Simulation summary

With PBEsol ΔSCF on r2SCAN+rVV10 geometries, we obtain for an O atom (in CH3O3S; bonded to S; accepting an H bond from O; one of 2 alike) of reacted MeSO3H (split into CH3O3S (on Al) and H (on O)) on OH-terminated amorphous Al2O3 (7.2 OH nm⁻²) (adsorbate coverage of 0.90 per nm²) (remark: not checked against measurements; one small patch, and a learned potential made the glass; the surface is metastable, as it has a lower form; other products may be lower) a core-level O 1s binding-energy shift (relative to O bonded to S in gaseous MeSO3H) of -1.07 eV.

With r2SCAN ΔSCF, we obtain for an O atom (neighbours Zn at 1.92 Å (which has 4 O), In at 2.07 Å (6 O), In at 2.11 Å (6 O)) in amorphous In-Ga-Zn oxide (In:Ga:Zn = 10:1:1) (defect-free, quenched sample 3) (remark: not checked against measurements; a learned potential made the glass) a core-level O 1s binding-energy shift (relative to its element's mean in the defect-free film) of -0.53 eV.

With r2SCAN ΔSCF, we obtain for an O atom (of a hydroxyl; neighbours Ga at 1.91 Å (which has 4 O), In at 2.24 Å (6 O); H at 0.969 Å; 0.97 Å from the defect) at interstitial H (charge -1; as a hydroxyl; nearest metals Ga at 2.4 Å, In at 2.6 Å, In at 2.7 Å, In at 2.8 Å and In at 3.2 Å) in amorphous oxide with a metal composition of In:Ga:Zn = 4:1:1 (remark: a learned potential made the glass; metals trap two of the electrons, and in HSE06 such forms are almost never as stable as charge +1; includes a lasting rearrangement of the glass; without the cell's charged background, about 0.2 eV higher per unit of positive charge) a core-level O 1s binding-energy shift (relative to its element's mean in the defect-free film) of 1.67 eV.

With RPBE ΔSCF on r2SCAN+rVV10 geometries, we obtain for an O atom (bonded to 3 Ru of the surface) of reacted N2O (split into N2 (on Ru) and O (on Ru)) on bare Ru(0001) (coverage 0.99 per nm²) (remark: not checked against measurements; other products may be lower) a core-level O 1s binding-energy shift (relative to O bonded to N in gaseous N2O, after adding the adsorbate-free surface's work function) of -6.33 eV.